We ran DFT (PBE) on AlNiY [P-62m, no. 189] and found that its formation enthalpy is -0.61 eV per atom.